Computed values

- low-density a-InGaZnO<sub>4</sub> (ρ = 5.53 g/cm³), Ga atom (bonded to 4 O; 3.85 Å from the defect) (the higher in shift of 2 such) at interstitial H (charge -1; as a hydroxyl; nearest metals Ga at 2.4 Å, Ga at 2.5 Å, Zn at 2.5 Å, Zn at 2.7 Å and In at 2.9 Å): r²SCAN (remark: not checked against measurements; a learned potential made the glass; metals trap two of the electrons, and in HSE06 such forms are almost never as stable as charge +1; includes a lasting rearrangement of the glass; without the cell's charged background, about 0.2 eV higher per unit of positive charge; with the core hole its sign may differ) initial-state Ga 1s core-level binding energy shift relative to the Ga average in the defect-free film 0.29 eV, initial-state Ga 1s core-level binding energy shift relative to the same atom in the defect-free structure -0.02 eV